We ran r2SCANh on AuIn5Se8 (space group P-42m, tetragonal) and found that its mean atomic volume is 29 Å³ per atom.

When CrMg7O16 (space group P1, triclinic) is calculated with DFT (r2SCAN), the mean atomic volume is 9 Å³ per atom.